{"formula": "SiBr2CH3(a) → SiBrCH3(a) + Br(a) step on the C49-TiSi2(021) slab terminated by Si (bulk cell with a < c < b)", "xc": "rev-vdW-DF2", "remark": "this method missed its lab check; no saddle, as the path falls straight to the products", "barrier along the proposed path, relative to the adsorbed reactant [eV]": 0.29}
{"formula": "decomposition of adsorbed Mo(HF)NF to adsorbed MoNF and HF over the Mo/N-terminated (001) surface of β-Mo2N", "xc": "r2SCAN+rVV10//rev-vdW-DF2", "remark": "the same calculation in rev-vdW-DF2 missed its lab check; no saddle, as the path falls straight to the products", "barrier along the proposed path, relative to the adsorbed reactant [eV]": 0.10}
{"formula": "the reaction Ru(CH3)Cl(CO)3* → RuCl(CO)3* + CH3* on Al-terminated RuAl(100)", "xc": "r2SCAN+rVV10//rev-vdW-DF2", "remark": "the same calculation in rev-vdW-DF2 missed its lab check; no saddle, as the path falls straight to the products", "barrier along the proposed path, relative to the adsorbed reactant [eV]": 0.33}
{"formula": "reaction Al(dmap)(CH3)* → Al(CH3)* + dmap* on Al/Ni-terminated NiAl(110)", "case": "dmap: 1-dimethylamino-2-propoxide", "xc": "r2SCAN+rVV10//rev-vdW-DF2", "remark": "the same calculation in rev-vdW-DF2 missed its lab check; no saddle was found on the path", "barrier along the proposed path, relative to the adsorbed reactant [eV]": 1.02}
{"formula": "the reaction Ta((CH3)3CN)(N(CH3)2)2N* → Ta((CH3)3CN)(N(CH3)2)2* + N* on N-terminated ε-TaN(10-11)", "xc": "rev-vdW-DF2", "remark": "this method missed its lab check; no saddle was found on the path", "barrier along the proposed path, relative to the adsorbed reactant [eV]": 0.57}
{"formula": "AlH(CH3)* → AlH* + CH3* on the Al-terminated γ-TiAl (110) surface", "xc": "r2SCAN+rVV10//rev-vdW-DF2", "remark": "the same calculation in rev-vdW-DF2 missed its lab check; no saddle was found on the path; the slab's lower magnetic state isn't used", "barrier along the proposed path, relative to the adsorbed reactant [eV]": 0.49}
{"formula": "the reaction MoOBr3* → MoBr3* + O* on Mo/Si-terminated tetragonal MoSi2(110)", "xc": "optB88-vdW//rev-vdW-DF2", "remark": "the same calculation in rev-vdW-DF2 missed its lab check; no saddle, as the path falls straight to the products", "barrier along the proposed path, relative to the adsorbed reactant [eV]": 0.75}
{"formula": "the reaction SiClF2* → SiClF* + F* on Co/Si-terminated CoSi(100)", "xc": "r2SCAN+rVV10//rev-vdW-DF2", "remark": "the same calculation in rev-vdW-DF2 missed its lab check; no saddle was found on the path; the slab's lower magnetic state isn't used", "barrier along the proposed path, relative to the adsorbed reactant [eV]": 0.52}
{"formula": "cyclo[CH2CH2CH2CH2CH2CH2]* → cyclo[CH2CH2CH2CH2CH2CH]* + H* on the Si-terminated (110) surface of Mo5Si3", "xc": "rev-vdW-DF2", "remark": "this method missed its lab check; no saddle was found on the path", "barrier along the proposed path, relative to the adsorbed reactant [eV]": 1.00, "apparent activation energy along the proposed path, relative to the reactant in the gas phase [eV]": 0.51}
{"formula": "reaction Mo((CH3)3CN)2(N(CH3)2)2* → Mo((CH3)3CN)2(N(CH3)2)* + N(CH3)2* on Mo(110) precovered with 1.1 (CH3)3CN per nm²", "case": "1.75 nm² surface supercell", "xc": "optB88-vdW//rev-vdW-DF2", "remark": "the same calculation in rev-vdW-DF2 missed its lab check on clean surfaces' barriers; an adsorbed state may be short-lived; the barrier may be far too high, as the top wasn't joined to the reactant; no saddle, as the path falls straight to the products", "barrier along the proposed path, relative to the adsorbed reactant [eV]": 0.37}
{"formula": "surface reaction SiH2Cl* → SiH2* + Cl* on the Si-terminated PtSi(011) surface (axes b < a < c)", "xc": "optB88-vdW//rev-vdW-DF2", "remark": "the same calculation in rev-vdW-DF2 missed its lab check; no saddle, as the path falls straight to the products", "barrier along the proposed path, relative to the adsorbed reactant [eV]": 0.35}
{"formula": "reaction Ru(dmbd)(CO)* → Ru(CO)* + dmbd* on Ru(10-11)", "case": "dmbd: 2,3-dimethylbutadiene", "xc": "optB88-vdW//rev-vdW-DF2", "remark": "the same calculation in rev-vdW-DF2 missed its lab check; close to its periodic image, so may depend on the cell's size; a much lower path may exist; no saddle, and the path may rise further", "barrier along the proposed path, relative to the adsorbed reactant [eV]": 0.96}
{"formula": "the reaction RhCl(CO)2* → RhCl(CO)* + CO* on Rh(111) precovered with 9.9 O per nm²", "case": "1.01 nm² cell", "xc": "RPBE//rev-vdW-DF2", "remark": "the layer rearranges into a higher form than its reference, and a lower one may exist; the search may have missed a lower arrangement of the layer; the barrier may be far too high, as the top wasn't joined to the reactant; no saddle, as the path falls straight to the products", "barrier along the proposed path, relative to the adsorbed reactant [eV]": 1.41, "apparent activation energy along the proposed path, relative to the reactant in the gas phase [eV]": 0.98}
{"formula": "SiClN(C(CH3)(NCH3))(CH3)* → Me-amd* + SiCl* on the Ni/Si-terminated NiSi(111) surface", "case": "Me-amd: N,N'-dimethylacetamidinate", "xc": "optB88-vdW//rev-vdW-DF2", "remark": "the same calculation in rev-vdW-DF2 missed its lab check; no saddle, as the path falls straight to the products", "barrier along the proposed path, relative to the adsorbed reactant [eV]": 0.10}
{"formula": "P2* → 2 P* on Al/Ir-terminated IrAl(110)", "xc": "r2SCAN+rVV10//rev-vdW-DF2", "remark": "the same calculation in rev-vdW-DF2 missed its lab check; an adsorbate's atoms are at most weakly bonded to each other; no saddle, and the path may rise further", "barrier along the proposed path, relative to the adsorbed reactant [eV]": 0.04}
{"formula": "H-transfer step from adsorbed AlHF2 to the Ir(111) surface, AlHF2* → AlF2* + H*", "xc": "rev-vdW-DF2", "remark": "this method missed its lab check; a bond is so stretched that an adsorbate may be little more than its pieces; no saddle was found on the path", "barrier along the proposed path, relative to the adsorbed reactant [eV]": 0.19}